{"formula": "HfCo2", "sg": "Fd-3m, no. 227", "case": "neutral H_i center, 24-atom cell", "xc": "r2SCAN", "density of states within about 0.4 eV of the Fermi level [states/eV per atom]": 0.722, "spin polarisation near the Fermi level [%]": -27.12, "largest spin moment on one atom [μB]": 1.320}
{"formula": "NiS", "sg": "P-3m1, no. 164", "case": "neutral V_Ni center, 36-atom cell, Ni-rich", "xc": "r2SCAN", "formation energy [eV]": 0.07}